First-principles data

Crystal & Space group & Case & Theory & Remark & Result \\
\hline
Ge$_{3}$C & R-3m & under biaxial strain of +2.4% in the (0001) plane & MACE-MPA-0 (machine-learned potential) & without LO-TO splitting & highest optical phonon frequency at Γ 493 cm⁻¹ \\
SrTa$_{2}$Pt$_{2}$ & I4/mmm & - & DFT (r2SCAN) & - & atomic volume 22.1 Å^3/atom \\
Au2CdGeS3Se & Cm & - & hybrid DFT (HSE06) & - & calculated band gap 1.17 eV \\
Sr6Ag3AlSn2 & C2 & +2% uniaxial strain along [001] & DFT-PBEsol & - & atomic volume 32.2 Å^3/atom \\